Calculated properties

a single Ta adatom on Cu(100) under 1.5% of biaxial tension was studied in transition-state theory on r2SCAN+rVV10 (remark: not checked against measurements; functionals disagree on its spin; the prefactor is assumed, and may be tenfold off), where its rate per path of exchange with a surface atom (25 °C) equals 360000 s⁻¹, its rate per path of exchange with a surface atom (100 °C) equals 8.3e+06 s⁻¹, its rate per path of exchange with a surface atom (250 °C) equals 3e+08 s⁻¹ and its rate per path of exchange with a surface atom (400 °C) equals 2.2e+09 s⁻¹. Within transition-state theory on PBEsol with r2SCAN+rVV10's prefactor, an individual Cr atom on the (100) surface of Rh (remark: the same calculation in r2SCAN+rVV10 missed its lab check on barriers; functionals disagree on its spin; the prefactor is assumed, and may be tenfold off) is found to have a rate per path of exchange with a surface atom (25 °C) of 0.43 s⁻¹, a rate per path of exchange with a surface atom (100 °C) of 170 s⁻¹, a rate per path of exchange with a surface atom (250 °C) of 160000 s⁻¹ and a rate per path of exchange with a surface atom (400 °C) of 6.9e+06 s⁻¹. an individual Sn atom on the (100) surface of Ta was studied in transition-state theory on PBEsol with r2SCAN+rVV10's prefactor (remark: the same calculation in r2SCAN+rVV10 missed its lab check on barriers; the prefactor is assumed, and may be tenfold off), where its rate per path of exchange with a surface atom (25 °C) equals 1e-23 s⁻¹, its rate per path of exchange with a surface atom (100 °C) equals 1.4e-16 s⁻¹, its rate per path of exchange with a surface atom (250 °C) equals 2e-08 s⁻¹ and its rate per path of exchange with a surface atom (400 °C) equals 0.00066 s⁻¹. one W atom adsorbed on Al(111) containing 25 at.% W in the topmost layer was studied in transition-state theory on r2SCAN+rVV10 (remark: not checked against measurements; the adatom is partly embedded, or the surface buckles under it; the added element's arrangement is assumed; the prefactor is assumed, and may be tenfold off), where its rate per path of exchange with a surface atom (25 °C) equals 130000 s⁻¹, its rate per path of exchange with a surface atom (100 °C) equals 5.7e+06 s⁻¹, its rate per path of exchange with a surface atom (250 °C) equals 4.6e+08 s⁻¹ and its rate per path of exchange with a surface atom (400 °C) equals 5.6e+09 s⁻¹. Within transition-state theory on r2SCAN+rVV10 with RPBE's prefactor, an individual Co atom on the (100) surface of Fe (remark: this method missed its lab check on barriers; the prefactor is assumed, and may be tenfold off) is found to have a rate per path of exchange with a surface atom (25 °C) of 1.5e-07 s⁻¹, a rate per path of exchange with a surface atom (100 °C) of 0.0012 s⁻¹, a rate per path of exchange with a surface atom (250 °C) of 35 s⁻¹ and a rate per path of exchange with a surface atom (400 °C) of 10000 s⁻¹. an individual Sn atom on the (100) surface of W was studied in transition-state theory on r2SCAN+rVV10 (remark: this method missed its lab check on barriers; the slab's magnetism may be an artefact; the prefactor is assumed, and may be tenfold off), where its rate per path of exchange with a surface atom (25 °C) equals 7.1e-20 s⁻¹, its rate per path of exchange with a surface atom (100 °C) equals 1.7e-13 s⁻¹, its rate per path of exchange with a surface atom (250 °C) equals 3.4e-06 s⁻¹ and its rate per path of exchange with a surface atom (400 °C) equals 0.037 s⁻¹. Within transition-state theory on r2SCAN+rVV10 with PBEsol's prefactor, an individual Au atom on the (110) surface of Ir (remark: this method missed its lab check on barriers; the program warned about an electronic state; the slab's magnetism may be an artefact; the prefactor is assumed, and may be tenfold off) is found to have a rate per path of exchange with a surface atom (25 °C) of 5.4e-10 s⁻¹, a rate per path of exchange with a surface atom (100 °C) of 1.1e-05 s⁻¹, a rate per path of exchange with a surface atom (250 °C) of 0.96 s⁻¹ and a rate per path of exchange with a surface atom (400 °C) of 520 s⁻¹.